When B_C in LaCo3CuC in P6/mmm (1 in every 6 substituted) is calculated with DFT (r2SCAN), the substitution energy is -0.3 eV.
We ran DFT (r2SCAN) on Hg_Al in Ga2AlAsSe3 in Cm (1 in every 6 substituted) and found that its substitution energy is 2.2 eV.
When P substituting for Se (site 2 of 2) in SeO2 in Pmc21 (1 in 8) is calculated with r2SCAN+rVV10 (remark: doubtful: the cell isn't fully relaxed), the substitution energy is -2.1 eV.
When Zr substituting for Ta in Cr2Ta2C3 in P-1 (1 in 10) is calculated with hybrid DFT (HSE06), the substitution energy is -0.6 eV.
We ran r2SCAN+rVV10 on Ag substituting for In in wurtzite InN in P63mc (1 in 18) and found that its substitution energy is 4.6 eV.
When Zn_Si in Sc5Si2Bi in Fmmm (1 in every 8 substituted) is calculated with DFT (PBEsol), the substitution energy is 1.3 eV.
We ran vdW-DF2 on Cd_Mg in MgRh2Pt in P4/mmm (1 in every 8 substituted) (remark: doubtful: it includes the strain energy of another functional's geometry) and found that its substitution energy is 1.8 eV.
We ran DFT (LDA) on As_Sb in SrCdSbBr in R-3m (1 in every 8 substituted) (remark: doubtful: it includes the strain energy of another functional's geometry) and found that its substitution energy is -0.2 eV.
We ran PET-OMAD-S (machine-learned potential) on Bi_Cd in CdHg2Zn2S5 in R3m (1 in every 4 substituted) and found that its substitution energy is 1.5 eV.
When vanadium replacing tantalum (12-fold site) in Ta3B2 in P4/mbm (1 in every 18 substituted) is calculated with rMS-RPBEl (remark: doubtful: it includes the strain energy of another functional's geometry), the substitution energy is -0.3 eV.
We ran DFT (LDA) on Bi_Sb in alpha-magnesium silver antimonide (1 in every 8 substituted) (remark: doubtful: it includes the strain energy of another functional's geometry) and found that its substitution energy is 0.2 eV.
When In_Si in Mg2SnSiN4 in I-42m (1 in every 5 substituted) is calculated with PET-OMAD-S (machine-learned potential), the substitution energy is 4.5 eV.
When Te_Se (site 6 of 7) in Ti2Pt2SSe7 in P3m1 (1 in every 21 substituted) is calculated with rev-vdW-DF2 (remark: doubtful: it includes the strain energy of another functional's geometry), the substitution energy is 0.6 eV.
We ran SG4 on Cd_In (6-fold site) in LaPdIn4 in P2_1/m (1 in every 16 substituted) (remark: doubtful: it includes the strain energy of another functional's geometry) and found that its substitution energy is 0.1 eV.
When F_O (site 1 of 7) in ThTa2O7 in C2/m (1 in every 28 substituted) is calculated with SevenNet-l3i5 (machine-learned potential), the substitution energy is -0.1 eV.
When Ge_Sb (site 1 of 2) in In2AsSb in P1 (1 in every 8 substituted) is calculated with DFT (r2SCAN), the substitution energy is 1.0 eV.